DFT results

## unsupported (011) nanosheet comprising 4 cationic layers of orthorhombic Pca21-Hf0.5Zr0.5O2, Ps along c, interleaved Hf and Zr atomic layers, each surface carrying 3 H2O and the positive one donating 1 H⁺ to the negative one, counts per 37 Å² cell
r2SCAN+rVV10 results
remark: not checked against measurements
interlayer spacing between cation layers 1 and 2 (numbered from the positively polarized surface): 1.558 angstrom
interlayer spacing between cation layers 2 and 3 (numbered from the positively polarized surface): 1.903 angstrom
interlayer spacing between cation layers 3 and 4 (numbered from the positively polarized surface): 1.697 angstrom

## polar Pca2₁ ZrO2 containing Ba on 3.12% of cation sites together with compensating O-site vacancies on 1.56% of O sites, in-plane lattice fixed to the polar phase's (001) plane at -2% biaxial strain, most stable orientation of this phase, one Zr31BaO63 special quasirandom structure
r²SCAN results
remark: not checked against measurements
relative energy (polar Pca2_1 film = 0): -21.0 meV per formula unit

## gaseous MoBr(CO), name: bromo(carbonyl)molybdenum
PBE0-D3(BJ)//ωB97X-D3(BJ) results
remark: not checked against measurements
IE_v: 8.40 eV
IP_ad: 8.00 eV
E(neutral) − E(anion) with both at the neutral equilibrium geometry: 1.22 eV
EA (adiabatic): 1.53 eV
vertical electron detachment energy of the anion: 1.84 eV

## MeCp adsorbed on Si-terminated PtSi(011) (axes b < a < c)
RPBE//rev-vdW-DF2 results
remark: the same calculation in rev-vdW-DF2 missed its lab check
ΔE_form (ref. CH4(g) and H2(g)): 6.80 eV

## Nb_Zr substitutional defect in freestanding single-layer β-ZrNCl
r2SCAN+rVV10 results
ground-state charge for electron chemical potential at midgap: 1 e

## antipolar orthorhombic (Pbca) Hf0.5Zr0.5O2 with Ce on 6.25% of the cation sites, clamped to the polar phase's (001) plane at -3% biaxial strain, in its own lowest orientation, one quasi-random Hf15Zr15Ce2O64 cell
r2SCAN+rVV10 results
remark: not checked against measurements
shortest pseudocubic lattice parameter: 4.915 angstrom
intermediate pseudocubic lattice constant: 5.112 angstrom
longest pseudocubic lattice constant: 5.306 angstrom

## conversion of adsorbed C2H2 to 2 CH adsorbates on the (210) surface of TiSi (Si-terminated, axis order b < c < a)
rev-vdW-DF2 results
remark: not checked against measurements
surface reaction energy ΔE, each adsorbate in its own cell: 0.45 eV

## amorphous Si3N4 with 4.3 NH2 and 4.3 NH per nm², Si atom (bonded to 2 H and I, and to N of the surface) of intact adsorbed SiH2I2, coverage 0.86 per nm²
PBEsol ΔSCF on r2SCAN+rVV10 geometries results
remark: its lab check passed, but had no case like this; one small patch, and a learned potential made the glass; the surface is metastable, as it has a lower form; partly dissociated, with a bond stretched by over 18%
Si 2p3/2 XPS binding energy referred to the vacuum level of the surface before adsorption and calibrated to a single measured peak: 105.07 eV
Si 2p3/2 BE shift from the substrate signal: -0.03 eV

## additional Ca atom in organosilicate glass (SiCOH) with a 25% fraction of CH2 bridging groups, q = +2, mean over supercells
r²SCAN results
remark: the glass is a bond-switching model
q_Bader(Ca) at the starting point of migration: 1.70 e
net spin moment at the initial site of the migration path: 0 Bohr magnetons
first-neighbor distance of Ca at the starting point of the migration path: 2.39 angstrom
strain energy of the amorphous host at the initial state of the hop: 1.48 eV

## 3C-SiC (F-43m) with N on 3.7% of the C sites (1.8×10²¹ cm⁻³), periodic array of neutral dopants, at the undoped r2SCAN lattice, no spin-orbit coupling
r²SCAN results
remark: the same calculation in HSE06 missed its lab check
optical mass for the same number of electrons added to the frozen bands of the undoped host: 0.381 m_0
unscreened plasmon energy of the undoped host at matched electron density in the rigid-band approximation (RBA): 2.55 eV

## zinc-blende GeSi, site disorder neglected
HSE06 (as a correction to r2SCAN forces) results
lattice parameter along the a axis: 5.546 angstrom

## zinc-blende AlP (F-43m), Na on Al's site, charge -2
r²SCAN results
radial distance R of the 4 nearest P atoms from Na: 2.59 angstrom
radial force constant kr between Na and each of its 4 nearest P neighbours: 3.9 eV/Å²

## TiO2 (anatase, 8 f.u.) with Ti partially replaced by 1 Sc and 1 P, lowest-energy arrangement identified, unstressed, Cm, a ≤ b in the ideal anatase setting
GGA-PBEsol results
remark: the same calculation in PBEsol on the r2SCAN+rVV10 structure missed its lab check
ε∞,aa: 6.25
high-frequency dielectric constant along b: 5.78
ε^∞_cc: 5.35

## the reaction acac* + HCOOH* → Hacac* + HCOO* on Ru(0001), Hacac: acetylacetone (enol), acac: acetylacetonate
RPBE//rev-vdW-DF2 results
activation energy Ea (reference: reactants adsorbed separately): 0.43 eV

## electron-capture-induced dissociation of vapor-phase Nb(NH2) into NH2 and Nb⁻
ωB97M-V//ωB97X-D3(BJ) results
remark: not checked against measurements; an atom's spin-orbit lowering may be too small
Eth (thermochemical, 0 K): 3.13 eV

## bixbyite In2O3 (Ia-3), Y on In's site, C2-symmetric In site, neutral, 1e20 defects/cm³
PBEsol (partly with r2SCAN force constants) + T-matrix and Boltzmann transport results
remark: the same calculation in r2SCAN missed its lab check
average inverse relaxation time for phonon-defect scattering at 0.5 THz (force-constant change ΔK only): 0.0029 ns⁻¹
average inverse relaxation time for phonon-defect scattering at 1 THz (force-constant change ΔK only): 0.045 ns⁻¹
average inverse relaxation time for phonon-defect scattering at 1.5 THz (force-constant change ΔK only): 0.24 ns⁻¹
average inverse relaxation time for phonon-defect scattering at 2 THz (force-constant change ΔK only): 0.97 ns⁻¹
average inverse relaxation time for phonon-defect scattering at 3 THz (force-constant change ΔK only): 6.1 ns⁻¹
average inverse relaxation time for phonon-defect scattering at 4 THz (force-constant change ΔK only): 5.4 ns⁻¹

## hydrogenated amorphous silicon carbon nitride (SiCN:H) with 39 at.% H (model composition Si36N22C28H54), reaction Si-CH3 + HBr → Si-Br + CH4 of one molecule with one Si-CH3 bond, for the bond with the lowest-energy transition state found
PBE0-D3(BJ) on r2SCAN+rVV10 geometries results
remark: barely checked against measurements; the glass is a bond-switching model; probably about 0.2 eV too low, to judge by coupled cluster on molecules; a higher saddle may lie on the way
barrier to reaction from the molecule's energetically most favourable state beside the bond: 0.77 eV

## the gas-phase dissociative ionization e⁻ + EtSH → CH3CHSH + H⁺ + 2 e⁻, parent molecule: ethanethiol
PBE0-D3(BJ)//ωB97X-D3(BJ) results
remark: not checked against measurements
Eth (thermochemical, 0 K): 17.42 eV

## pre-reaction complex of the gas-phase reaction HCl + Si(NH2)4 → NH3 + SiCl(NH2)3, singlet; second reactant: a molecular model of an amino group; surface modeled: silicon nitride
r2SCAN-D4//ωB97X-D3(BJ) results
remark: not checked against measurements
enthalpy minus the summed enthalpies of the isolated reactants, all at 298 K: -48.2 kJ/mol

## a-InGaZnO4, O atom (bonded to 1 Ga and 2 Zn at 1.84 to 1.98 Å), pristine structure from quench run 4
r²SCAN results
remark: such values missed their lab check; a learned potential made the glass
C_Q (e²qQ/h) of ¹⁷O: 4.12 MHz
ηQ: 0.39

## rupture of the Si–O bond of the HSQ model compound SiH(OSiH3)2–OSiH3 by the combined action of HF and H3O⁺ in aqueous media, microsolvated by 3 additional H2O, c(preassociated etchant) = 1 mol/L, associative path
PBE0-D3(BJ)/SMD//B3LYP-D4 results
remark: this method missed its lab check
Δ‡G at 25 °C (greatest increase from the reactants or any preceding local minimum): 80.3 kJ/mol
log10 of the per-bond transition state theory rate in s⁻¹ at 25 °C with 1 M preformed etchant complex: -1.3

## N_O in amorphous In-Ga-Zn-O (In:Ga:Zn = 1:1:4), charge -1, as a nitride ion, with N bonded to Ga at 1.90 Å, Zn at 1.91 Å, Zn at 1.95 Å, In at 2.15 Å
r²SCAN results
remark: a learned potential made the glass
highest harmonic vibrational frequency of the defect atoms (host fixed): 684 cm^-1
atoms-in-molecules (AIM) charge on that nitrogen atom: -1.56 e

## 10-cation-layer free-standing (001) slab of α-PbO2-structured TiO2 (Pbcn), bare slab, Miller indices for a 4.5 × 5.5 × 4.9 Å cell
r2SCAN+rVV10 results
remark: not checked against measurements; the k-mesh can miss a band edge
mean ionization potential (IP) of the top and bottom surfaces: 7.26 eV
χ (mean of both faces): 4.34 eV
theoretical bandgap energy (counting any surface states): 2.9 eV

## amorphous Al2O3 surface with an OH density of 7.2 nm⁻², reaction O-H* + Ru(EtCp)2 → O-Ru(EtCp)* + EtCpH (Ru(EtCp)2 = bis(ethylcyclopentadienyl)ruthenium) at a full inhibitor layer of (dimethylamino)trimethylsilane (bound by SiMe3(NMe2) + H* → SiC3H9* + C2H7N; 2.7 per nm²), 1.11 nm² supercell, gas pressure 10 Pa
transition-state theory on r2SCAN+rVV10 results
remark: not checked against measurements; a higher saddle may lie on the way; from a constrained structure, not a true saddle; one patch of a glass that a learned potential made; the slab has a lower form; with estimated vibrations
log10(r_net / s⁻¹) per site at 150 °C, competing reactions neglected: -36.0
log10(r_net / s⁻¹) per site at 250 °C, competing reactions neglected: -29.6
log10(r_net / s⁻¹) per site at 350 °C, competing reactions neglected: -25.2

## Si-doped rocksalt AlN with Si on 6.25% of cation sites and charge-compensating cation vacancies on 2.08%, fully relaxed Al44Si3N48 supercell, one special quasi-random structure
r2SCAN+rVV10 results
remark: not checked against measurements
unit-cell edge length a: 4.024 angstrom

## ion-pair production in the gas phase (e + Ru(CO)(PF3) → Ru(CO)⁺ + PF3⁻ + e)
r2SCAN-D4//ωB97X-D3(BJ) results
remark: not checked against measurements; a ground state's spin is unsure
Eth (thermochemical, 0 K): 9.80 eV

## gaseous Si(vinyl)F2, name: difluoro(vinyl)silicon
ωB97M-V//ωB97X-D3(BJ) results
Si(3p) character of the hole left by vertical ionisation: 41 %
Si(3s) character of the hole left by vertical ionisation: 23 %
C(2p) character of the hole left by vertical ionisation: 14 %
F(2p) character of the hole left by vertical ionisation: 12 %
contribution from outside the free atoms' occupied shells to the orbital emptied by vertical ionisation: 6 %
rms radius of the hole orbital for vertical ionization: 1.7 angstrom

## aqueous conversion of [FeCl3(H2O)2]⁻ (trigonal bipyramidal, quintet) to [FeCl3(H2O)]⁻ (tetrahedral, quintet), balanced with H2O(l)
ωB97M-V/SMD//B3LYP-D4 with no outer waters results
remark: not checked against measurements
standard free energy change ΔG° at 25 °C: -4.0 kJ/mol

## Al adatom on the Os2Al3-type Ru2Al3(110) surface with mixed Al/Ru termination, non-reconstructed surface
r2SCAN + transition-state theory with r2SCAN vibrations results
remark: this method missed its lab check on pure metals' adatoms; this ideal face wouldn't be stable in equilibrium; uses lower magnetic states in which it wasn't relaxed
log10 of the single-defect diffusivity in the [-110] direction in cm² s⁻¹ at 300 °C: -11.5

## F_O in amorphous In-Ga-Zn-O (In:Ga:Zn = 1:2:1), at the oxygen site bound to gallium at 1.85 and 1.86 Å and to indium at 2.22 Å before defect formation
HSE06 (relaxed in HSE06) results
remark: a learned potential made the glass; not checked against measurements; one site in one model
energy change on filling the oxygen vacancy from ½F2 (charge 0 before and +1 after, Fermi level at the conduction band edge, negative if favourable): -4.74 eV
energy change on filling the oxygen vacancy from ½F2 (charge +2 before and +1 after, Fermi level at the conduction band edge, negative if favourable): -4.09 eV

## cubic IrAl (Pm-3m), H atoms dispersed at random in the lattice interstices, concentration of 11.8 per 100 host sites, no thermal vibrations, isotropic average
PBEsol + Kubo-Greenwood results
remark: not checked against measurements; over 15% unsure, as the sampled cells differ; spin-orbit coupling, which is left out, would probably raise it; a cell changed shape, which a film might not allow; not fully relaxed
residual (zero-temperature) resistivity: 44.7 μΩ cm
ratio of residual resistivity ρ0 to defect content: 3.8 μΩ cm per % of sites

## gaseous TeMe(SH), name: methyl(sulfanyl)tellurium
ωB97X-D3(BJ) results
E_ZPE: 1.271 eV
harmonic frequency of the softest vibrational mode: 116 cm^-1
highest harmonic vibrational frequency: 3205 cm^-1